rev-vdW-DF2 gives RuO(Me-amd)(ads) on Ru(10-11) (Me-amd: N,N'-dimethylacetamidinate) a shortest adsorbate-surface Ru-Ru bond length of 2.53 Å, a shortest N–Ru bond length between adsorbate and surface of 2.04 Å, a shortest C–Ru bond length between adsorbate and surface of 2.15 Å, a shortest O–Ru bond length between adsorbate and surface of 2.03 Å, a longest intra-adsorbate C-N bond length of 1.50 Å and an intra-adsorbate C–C bond length of 1.52 Å.